Computed values

Crystal & Space group & Theory & L* (CIELAB colour) & Color coordinate a* & b* coordinate in CIELAB colour space & Chroma in the CIE L*a*b* colour space \\
\hline
La2CuAg3Sn4 & P-4m2 & r²SCAN & 78 & 1 & -1 & 1 \\
Pt4Au2Si7 & C2/m & r²SCAN & 76 & 2 & 1 & 2 \\
LaRh3Ge2 & Imma & r²SCAN & 78 & 0.00 & 9 & 9 \\
Th7Pb & Fm-3m & r²SCAN & 89 & 0.00 & 1 & 1 \\
Sc4CNS2 & P-3m1 & r²SCAN & 64 & 1 & 0.00 & 1 \\
Zr2CBi2 & R-3m & r2SCAN+rVV10 & 80 & -1 & 4 & 4 \\
ZrTi2Pd4P4 & Pm & r²SCAN & 76 & 0.00 & 2 & 2 \\
BaCa5Mg4 & P4/mmm & r²SCAN & 82 & 3 & 5 & 5 \\
Tc2P3 & C2/m & r²SCAN & 72 & 0.00 & 1 & 1 \\
Ru3AuAl4 & Pmmm & r²SCAN & 74 & -1 & 0.00 & 1 \\
Ir4PdB4 & P-1 & r²SCAN & 73 & 0.00 & 2 & 2 \\
HfZr2Sn2 & P4/mbm & r²SCAN & 74 & 3 & 2 & 3 \\